PBEsol on HSE06 geometries gives Ga on Al's site next to La on Al's site in α-Al2O3 (space group R-3c) (charge -1, spin 1/2, about C1 symmetry, nucleus: O with 3 Al at 1.84 to 1.97 Å, 2.28 Å from the atom with the most spin) (remark: this charge is never the stable one) an isotropic ¹⁷O hyperfine coupling a of -49.0 MHz, an axial ¹⁷O hyperfine coupling b (A∥ = a + 2b) of -4.93 MHz, a quadrupole coupling eQVzz/h of ¹⁷O of 2.64 MHz and a net spin on the atom (in its Voronoi cell) of 0.038 electrons. B3LYP-D4/C-PCM gives the second transition state in the aqueous cleavage of the Si-C bond of Si(OH)3-CH3 (a cluster model of a low-k organosilicate) by F⁻ (1 further explicit water, etchant at 1 mol/L, associative path; at this point: Si-C breaks and 2 H transfers) a Si-C distance (bond to the leaving group) of 2.771 Å and a magnitude of the imaginary frequency of 277 cm-1. PBEsol on HSE06 geometries predicts that a Sb atom occupying a Ga lattice site in cubic GaP (charge -1, spin 1/2, about C3v symmetry, nucleus: Ga with 4 P at 2.36 Å, 8.34 Å from the atom with the most spin, mean of 3 alike) (remark: the isotropic part lacks core polarization) has an isotropic ⁶⁹Ga hyperfine coupling a of 53.5 MHz and an axial ⁶⁹Ga hyperfine coupling b (A∥ = a + 2b) of 1.32 MHz. PBEsol on r2SCAN geometries predicts that diffusion of interstitial Mn in AlTa2C (space group P6_3/mmc) (remark: not checked against measurements) has a migration barrier (within the (001) plane) of 0.34 eV, a upper bound on the migration barrier (in all three dimensions) of 5.77 eV and a solution energy at the highest saddle (against bulk Mn) of 2.42 eV.